Sr3Sb2O (P-62m, no. 189) by r²SCAN -> ΔE_f -1.64 eV atom⁻¹
MnPd6Bi intermetallic (R-3m, no. 166) by r²SCAN (remark: the magnetic order is undecided) -> largest atomic magnetic moment 4.24 μ_B, magnetisation μ_0M 0.44 T, magnitude of the spin polarisation of the Fermi-level density of states 19 %, energetic preference for ferromagnetism over the lowest-lying alternative ordering 4 meV per magnetic atom